Calculated properties

Q: What does HSE06 give for a Si dangling bond (backed by three Si, a model of the Pb1 centre) near the interface of SiO2 on a Si(001) substrate (model #3) (1.0 Å into the Si from interface 1, total charge -1, reaction: Si-H → bare Si + H in a nearby bond) (remark: one path at one site in one model; the bonds that change differ from those named; this method missed its lab check)?
A: The energy of the transition state relative to the neutral passivated site alone and an electron at the conduction edge of Si is 2.46 eV and the energy of the final state relative to the neutral passivated site alone and an electron at the conduction edge of Si is 2.24 eV.